DFT results

BaLa2Pt (space group R-3m), neutral H_i center, 28-atom simulation cell by r2SCAN+D3(BJ)-ATM => average DOS within approximately ±0.4 eV of the Fermi level 1.319 states/eV per atom
SnPb2Cd2S5 (space group Cm) by HSE06 => formation energy from the elements -0.51 eV atom⁻¹
barium hexafluoroplumbate (BaPbF6) (space group R-3), (11-20) slab, 11.1 Å thick by PET-MAD-S 1.6 (machine-learned potential) => surface energy γ 0.29 J m⁻²
MnIr3 (space group P63/mmc) by HSEsol (remark: not the ground state) => magnetization M 0.69 μB per atom
CsRbSr2Sb2 (space group P4mm) by optB88-vdW => bulk modulus B 17 GPa
Ru11Rh3 (space group P3m1) by r2SCAN => lattice parameter a 2.704 Å, cell length c 29.95 Å
In4AsP3S4 (space group Cm) by MACE-MPA-0 (machine-learned potential) => bulk modulus B 48 GPa
MoAl12 (space group Im-3), Nb substituting for Al, 1 in 48 by PBEsol => average DOS within approximately ±0.4 eV of the Fermi level 0.368 states/eV per atom
SrNi4In2 (1 0 1) surface (space group I4/mcm), 5.5 Å thick by HSE06 => workfunction 3.19 eV
M′-samarium tantalate by PBE0-1/3 (remark: doubtful) => calculated widest gap in the density of states around EF 6.704 eV; vs experiment: SmTaO4 (C2/c): optical gap = 3.68 eV (diffuse reflectance)
Ta4MoSi3C8 (space group P3m1), Ge_C center (site 4 of 8), 1/24 substitution by r2SCAN+D3(BJ) => energy of substitution 0.51 eV
MgY2Zn4 (space group C2/m) by r2SCAN => average volume per atom 19.9 Å³ per atom